DFT results

With r2SCAN+rVV10, we obtain for a cluster of 2 Nb atoms on a WS2 monolayer (lowest-energy isomer identified, without surface reaction) (remark: this method missed its lab check) an energy per metal atom referenced to the bulk phase of the metal of 3.68 eV and an E_bind per atom, free-atom reference (positive = stable) of 3.08 eV. With RPBE//rev-vdW-DF2, we obtain for the reaction HfCpCl3* + Si* → HfCpCl2* + SiCl* on Si-terminated HfSi(210) (axes b < c < a) (remark: no saddle, and the path may rise further) an Ea along the proposed path (from separately adsorbed reactants) of 0.84 eV. Calculations on the product complex of the gas-phase ligand exchange Ir(CH2CHCH2)(CO)3 + SiH3N(CH3)2 → Ir(N(CH3)2)(CO)3 + SiH3CH2CHCH2 (spin multiplicity 1) with ωB97M-V//ωB97X-D3(BJ) (remark: not checked against measurements) yield a ΔH_298 with respect to the isolated reactants of 52.9 kJ/mol. With r2SCAN, we obtain for an O atom (bonded to 4 In; 2.78 Å from the defect) at an O vacancy holding one H (charge +1; as H on metal; the missing O was bonded to 3 In and 1 Zn; nearest metals In at 2.1 Å, In at 2.2 Å, In at 2.6 Å, Zn at 3.3 Å and In at 3.4 Å) in amorphous InZnO_x (In/Zn = 5/1) (remark: such values missed their lab check; a learned potential made the glass) an oxygen-17 quadrupolar coupling C_Q of -2.43 MHz and a quadrupole asymmetry parameter η of 0.54. Calculations on the aqueous-phase reaction of OH⁻ with Si(OH)3-SiH2SiH3 (Si cluster model) that breaks the Si-Si bond (explicit solvation by 3 further H2O, 1 mol dm⁻³ etchant, by an associative mechanism) with LC-ωPBE-D3(BJ)/SMD//B3LYP-D4 (remark: this method missed its lab check) yield a product-complex free energy at 25 °C, referenced to the free reactants of -101.6 kJ/mol. With ωB97X-D3(BJ), we obtain for the saddle point for the gas-phase SiHCl(OH)2 + H2O → SiH(OH)3 + HCl protonolysis reaction (along the singlet reaction coordinate) an interatomic distance R(Si-Cl) of the cleaving bond of 2.42 angstrom, a Mayer bond order (MBO) of the Si–Cl bond being broken of 0.66, an interatomic distance R(H-O) of the cleaving bond of 0.99 angstrom, a Mayer bond order (MBO) of the H–O bond being broken of 0.87, a forming Si–O bond length of 1.90 angstrom and a MBO(Si···O) for the bond being formed of 0.62. Calculations on [As(H3SiO4)2(OH)] in aqueous solution (trigonal pyramidal, singlet, ligand bound by 2 O, protonated at O ×6; ligand, in any protonation state: silicate) with B3LYP-D4/C-PCM with 12 explicit outer waters yield an average As–O(ligand) bond length of 1.821 angstrom, a ⟨r(As–OOH)⟩ of 1.806 angstrom, a hydrogen-bond number NHB (donor: solute, acceptor: outer waters) of 5 and a total number of HBs accepted from the outer solvating waters of 4. Calculations on HF-treated Al2O3(1-102) (alpha phase, bare before treatment, 8.2 molecules adsorbed per nm²) (lateral cell area of 1.22 nm²) with r2SCAN+rVV10 yield a ⟨q_Bader⟩, added F, CN_Al = 1 of -0.87 e and a mean F-Al bond distance for added F coordinated to 1 Al of 1.680 angstrom. With HSE06 on r2SCAN geometries, we obtain for an O atom (bonded to 1 In, 1 Ga and 2 Zn; to 1 In and 3 Zn without the defect; 2.79 Å from the defect) at interstitial H (charge +1; as a hydroxyl; nearest metals Ga at 2.3 Å, In at 2.7 Å, In at 2.7 Å, In at 2.9 Å and In at 2.9 Å) in non-crystalline In–Ga–Zn oxide with [In]:[Ga]:[Zn] = 3:1:2 (remark: such values missed their lab check; a learned potential made the glass; includes a lasting rearrangement of the glass; the sign means little, as η is near 1) an oxygen-17 quadrupolar coupling C_Q of -3.26 MHz. With PBEsol ΔSCF on HSE06 geometries, we obtain for a Si atom (bonded to 3 N at 1.72 to 1.79 Å and 1 Si at 2.29 Å; bonded to the added Si; 6.2 Å into the amorphous Si3N4 from the interface) at interstitial Si (charge -2; 5.8 Å into the amorphous Si3N4 from the interface) in a stack of Si3N4 capped with SiO2 (remark: atoms' shifts narrowly missed their lab check; one small model of the interface; includes a wider rearrangement of the stack; a bond of the stack has broken; the frozen core made Si's shifts 12% too large in test molecules) a Si 2p BE shift vs. the same atom without the defect of -1.56 eV, an initial-state contribution to the Si 2p core-level shift relative to the same atom without the defect of -1.36 eV and a core-hole screening contribution to the Si 2p shift with respect to the same atom in the absence of the defect of -0.20 eV. Calculations on the band of the antisymmetric N-C stretch of CH3 bonded to N (mixed with the rock of CH3 bonded to N; one mode per cell) at the reacting site before the step O-Hf(C5H5)(NMe2)(OH)* + H2O → O-Hf(C5H5)(OH)2* + HNMe2 (earlier: HfCp(NMe2)3 binds at O-H and loses NMe2 as HNMe2, then H2O replaces the grafted group's NMe2 with OH, releasing HNMe2) on α-cristobalite SiO2(101) with 4.9 single silanols per nm² (1.6 nm² cell) with PBEsol (remark: not checked against measurements; rough, from few k-points) yield an integrated IR absorption intensity per cell, summed over both in-plane polarisations of 36 km/mol. With transition-state theory on r2SCAN+rVV10, we obtain for the reaction SiH2Cl* → SiHCl* + H* (decomposition of an adsorbed fragment; the group's H moves to a surface Si atom that is three or more bonds from its site, and its Si atom bonds to a surface C atom that is two bonds from its site) at the two atoms of one dimer (Si-SiH2Cl and Si-Cl) on otherwise clean Si(001)-2×1 in which one C atom sits in the nearest like top site that has no bond to the site (2.36 nm² slab cell) (remark: this method missed its lab check on barriers; a lower path may exist; the reference surface relaxed to a lower form) a log10 of the rate coefficient for crossing the barrier, in s⁻¹, at 400 °C of 1.6.